Calculated properties

Within r²SCAN, NbPt (space group Pmmn) is found to have a formation energy of -0.66 eV per atom.

Within r²SCAN, Sc3GeSi4 (space group Amm2) is found to have a computed band gap of 0.00 eV.

Within r²SCAN, Na3CdSbO5 (space group P-1) is found to have a formation energy of -1.74 eV per atom.

Within r²SCAN, Zr5Ge3 (space group I4/mcm) is found to have a magnetic moment of 0.00 μB per atom.